{"compound": "SnPbSi3Ge5", "space_group": "P1", "method": "r2SCAN+rVV10", "remark": "doubtful", "electron effective mass [m_0]": 0.12}